DFT results

zirconium tin carbide ZrSn3C4 (space group P-43m), +1.5% strain along [001], no Poisson relaxation by PBEsol → CBM effective mass 0.39 m₀
lanthanum yttrium oxide LaY3O6 (space group R3) by PBE → CBM effective mass 0.57 m₀
monoclinic ZrO2 (space group P2_1/c), +1.5% (001) biaxial strain by PBE (remark: doubtful) → CBM effective mass 1.66 m₀
In4SeS3 (space group P3m1) by LDA → CBM effective mass 0.11 m₀
thortveitite-type Mn2V2O7, ε_[100] = +1.5%, uniaxial by r2SCAN → CBM effective mass 1.46 m₀
Ga3PAs2 (space group P3m1), -3% strain along [1-100], no Poisson relaxation by PBEsol → CBM effective mass 0.29 m₀
SnPbSSe, freestanding sheet, -0.75% in-plane biaxial strain by revPBE → CBM effective mass 0.16 m₀
cadmium mercury bromide CdHgBr4 (space group C2/m), using the CdHgCl4 cell parameters by PBE+D3(BJ) → CBM effective mass 0.23 m₀
magnesium indium aluminum oxide MgInAlO4 (space group R3m), ε_[1-100] = -1%, uniaxial by PBE+D3(BJ) → CBM effective mass 0.30 m₀
Ca5ZnO6 (space group P-3m1) by LDA → CBM effective mass 0.67 m₀
lanthanum yttrium scandium oxide LaYSc2O6 (space group Cm), ε_[100] = +1.5%, uniaxial by LDA → CBM effective mass 1.38 m₀
lutetium gallium aluminum oxide LuGaAl2O6 (space group R3) by PBE → CBM effective mass 0.36 m₀
HfSnGe2O8 (space group Cm), using the HfTiGe2O8 cell parameters by r2SCAN → CBM effective mass 0.37 m₀
Sc2InGaAl2N6 (space group P1) by PBEsol (remark: doubtful) → CBM effective mass 0.68 m₀
Sn2SiGeO8 (space group Immm) by r2SCAN → CBM effective mass 0.23 m₀
WMoSe2Te2 (space group P3m1), -1% (0001) biaxial strain by PBE+D3(BJ) (remark: doubtful: the k-points may have missed a band edge, or a crossing of bands) → CBM effective mass 0.45 m₀